Computed values

Compound & Symmetry & Case & Theory & Remark & Result \\
\hline
alpha-quartz SiO2 & - & P_O, ground-state structure at each charge state q & r²SCAN & the spin is unsure; the supercell may bias an open shell's anisotropy; not checked against measurements & biaxial strain coefficient of the formation energy ((001) plane, tensile strain positive) in charge state +1, Fermi energy at the valence-band maximum -75 meV/%; lowest slope of formation energy vs. tensile strain among defect orientations, uniaxial stress along [100], charge +1, Fermi level at the valence band maximum -80 meV/%; maximum strain derivative of the defect formation energy over orientations, uniaxial tension along [100], charge state +1, Fermi level at the VBM -2 meV/% \\
sapphire (Al2O3) & - & Ru_i, ground-state structure at each charge state q & HSE06 & the supercell may bias an open shell's anisotropy; not checked against measurements & biaxial strain coefficient of the formation energy ((001) plane, tensile strain positive) in charge state +3, Fermi energy at the valence-band maximum -11 meV/%; first derivative of the defect formation energy with respect to tensile strain, [100] uniaxial stress, q = +3, Fermi level pinned at the top of the valence band -4 meV/% \\
monoclinic ZrO2 & - & H_i-Cl_O associate, ground-state structure at each charge state q & r²SCAN & the supercell may bias an open shell's anisotropy; not checked against measurements & biaxial strain coefficient of the formation energy ((001) plane, tensile strain positive) in charge state -1, Fermi energy at the valence-band maximum -237 meV/%; first derivative of the defect formation energy with respect to tensile strain, [100] uniaxial stress, q = -1, Fermi level pinned at the top of the valence band -84 meV/% \\
m-HfO2 & - & Co_i, ground-state structure at each charge state q & HSE06 & the supercell may bias an open shell's anisotropy; not checked against measurements & biaxial strain coefficient of the formation energy ((001) plane, tensile strain positive) in charge state +3, Fermi energy at the valence-band maximum -100 meV/%; first derivative of the defect formation energy with respect to tensile strain, [100] uniaxial stress, q = +3, Fermi level pinned at the top of the valence band -1 meV/% \\
MgO & - & Va_Mg, ground-state structure at each charge state q & HSEsol & the supercell may bias an open shell's anisotropy; not checked against measurements & lowest (most negative or least positive) strain derivative of the formation energy among defect orientations, (001) biaxial tension, q = 0 -64 meV/%; maximum dE_f/dε over defect orientations for biaxial tensile strain in the (001) plane, charge state 0 -10 meV/%; dE_f/dε for uniaxial stress ∥ [110] (ε > 0 in tension, q = 0, min. over orientations) -30 meV/%; highest slope of formation energy vs. tensile strain among defect orientations, uniaxial stress along [110], charge 0 -5 meV/% \\
InGaZnO4 & No. 10 & W_In, ordered-cation model, ground-state structure for each q & r²SCAN & the supercell may bias an open shell's anisotropy; not checked against measurements & biaxial strain coefficient of the formation energy ((001) plane, tensile strain positive) in charge state +2, Fermi energy at the valence-band maximum 177 meV/%; first derivative of the defect formation energy with respect to tensile strain, [100] uniaxial stress, q = +2, Fermi level pinned at the top of the valence band 34 meV/% \\
monoclinic Ga2O3 & - & Va_Ga-F_O associate, ground-state structure at each charge state q & HSE06 & the supercell may bias an open shell's anisotropy; not checked against measurements & strain derivative of the formation energy in charge state 0 under tensile biaxial strain in the (001) plane 87 meV/%; dE_f/dε (uniaxial stress ∥ [100], tensile ε > 0, q = 0) -25 meV/% \\
sinoite (Si2N2O) & - & N_O, ground-state structure at each charge state q & r²SCAN & the supercell may bias an open shell's anisotropy; not checked against measurements & biaxial strain coefficient of the formation energy ((001) plane, tensile strain positive) in charge state +1, Fermi energy at the valence-band maximum -17 meV/%; first derivative of the defect formation energy with respect to tensile strain, [100] uniaxial stress, q = +1, Fermi level pinned at the top of the valence band 10 meV/% \\
bixbyite In2O3 & - & Va_In, ground-state structure at each charge state q & HSE06 & the supercell may bias an open shell's anisotropy; not checked against measurements & lowest (most negative or least positive) strain derivative of the formation energy among defect orientations, (001) biaxial tension, q = 0 -72 meV/%; maximum dE_f/dε over defect orientations for biaxial tensile strain in the (001) plane, charge state 0 1 meV/%; dE_f/dε for uniaxial stress ∥ [110] (ε > 0 in tension, q = 0, min. over orientations) -60 meV/%; highest slope of formation energy vs. tensile strain among defect orientations, uniaxial stress along [110], charge 0 60 meV/% \\
cubic Y2O3 & Ia-3 & N on O's site, in its lowest form at each charge & HSE06 & the supercell may bias an open shell's anisotropy; not checked against measurements & lowest (most negative or least positive) strain derivative of the formation energy among defect orientations, (001) biaxial tension, charge state +2, Fermi level at the valence band maximum -118 meV/%; (dE_f/dε_∥)_max over orientations, (001) biaxial strain, tension positive, q = +2, E_F = E_VBM 59 meV/%; lowest slope of formation energy vs. tensile strain among defect orientations, uniaxial stress along [110], charge +2, Fermi level at the valence band maximum -57 meV/%; maximum strain derivative of the defect formation energy over orientations, uniaxial tension along [110], charge state +2, Fermi level at the VBM 52 meV/% \\
beta-Si3N4 & - & Cr_Si, ground-state structure at each charge state q & r²SCAN & the supercell may bias an open shell's anisotropy; not checked against measurements & strain derivative of the formation energy in charge state 0 under tensile biaxial strain in the (001) plane -93 meV/%; dE_f/dε for uniaxial stress ∥ [100] (ε > 0 in tension, q = 0, min. over orientations) -51 meV/%; highest slope of formation energy vs. tensile strain among defect orientations, uniaxial stress along [100], charge 0 -12 meV/% \\
HfZrO4 & No. 7 & Fe_Hf, ordered alloy, ground-state structure in each charge state & HSE06 & the supercell may bias an open shell's anisotropy; not checked against measurements & biaxial strain coefficient of the formation energy ((001) plane, tensile strain positive) in charge state -1, Fermi energy at the valence-band maximum 22 meV/%; first derivative of the defect formation energy with respect to tensile strain, [100] uniaxial stress, q = -1, Fermi level pinned at the top of the valence band 14 meV/% \\